bare Pnma-NiSi(010) (shortest cell edge along b), surface Ni atom (bonded to 6 Si, and to Ru of the adsorbate; 1.3 Å below the adsorbate-free surface's top heavy atom) beside intact adsorbed RuCp2, coverage 0.89 per nm² by r2SCAN+rVV10 (remark: the thin slab distorts; the surface is metastable, as it has a lower form; partly dissociated, with a bond stretched by over 18%) → shortest bond length Ni-Si 2.31 Å, longest bond length Ni-Si 2.54 Å, bond length Ni-Ru (to the adsorbate) 2.95 Å